Calculated properties

Task: estimate the r²SCAN+U result for Ca2Fe2O5 (space group P21/m, no. 11).
Answer: total magnetic moment per atom 0.0 μB per atom

Q: What does r2SCAN give for SrMg(CO3)2 (space group R-3c, no. 167)?
A: The ρ is 3.36 g/cm^3, the signed distance to the hull of all other phases (positive above) is 11 meV/atom and the cohesive energy of the solid is 5.90 eV per atom.